compound & case & functional & remark & core-level Zr 3d5/2 binding-energy shift (relative to the substrate's own line) [eV] \\
\hline
hydroxylated monoclinic ZrO2(-111), with 4.5 bridging OH per nm² & surface Zr atom (bonded to 6 O, and to O of the adsorbate; 1.8 Å below the adsorbate-free surface's top heavy atom) beside reacted MeSO3H (split into CH3O3S (on Zr) and H (on O)), coverage 0.75 per nm² & PBEsol ΔSCF on r2SCAN+rVV10 geometries & its lab check passed, but had no case like this; other products may be lower; less sure for a transition metal in a compound & 0.16 \\